At the DFT (r2SCAN) level, a (100)-oriented surface of tetragonal titanium aluminide [#129] (8.4-Å-thick slab) shows a density of states within about 0.2 eV of the Fermi level of 0.914 states/eV per atom.
According to DFT (PBEsol), the (11-20) surface of VSnH [P-6m2] (4.9 Å film) has a density of states within about 0.2 eV of the Fermi level of 0.690 states/eV per atom.
At the DFT (PBE) level, a (010)-oriented surface of orthorhombic La1 Na1 Ni2 O4 [#38] (9.1-Å-thick slab) shows a density of states within about 0.2 eV of the Fermi level of 0.355 states/eV per atom, a spin polarisation near the Fermi level of -22.84 % and a largest spin moment on one atom of 0.537 μB.
According to DFT (PBE), a (100)-oriented surface of orthorhombic Pt1 Si2 Ti1 [#31] (7.1-Å-thick slab) has a density of states within about 0.2 eV of the Fermi level of 0.608 states/eV per atom.
At the DFT (PBEsol) level, a slab model of the (001) surface of V1 W2 (t_film ≈ 13 Å, surface ∥ parent {110}_cubic, outermost W → Mo) shows a density of states within about 0.2 eV of the Fermi level of 0.707 states/eV per atom.
According to DFT (PBE), tetragonal Ge1 Si1 W1 [#107] has a density of states within about 0.2 eV of the Fermi level of 0.175 states/eV per atom, a mean Fermi velocity of 4.776 10⁵ m/s, a shear modulus (Hill average) of 154.8 GPa, a Young's modulus (Hill average) of 367.1 GPa, an elastic constant C11 of 358.7 GPa and an elastic constant C12 of 123.7 GPa.
At the DFT (r2SCAN) level, orthorhombic Ni1 Si2 Ti1 [#31] shows a density of states within about 0.2 eV of the Fermi level of 0.340 states/eV per atom.
At the DFT (PBEsol) level, the (100) surface of LaIrSi3 [I4mm] (6.4 Å film) shows a density of states within about 0.2 eV of the Fermi level of 0.375 states/eV per atom.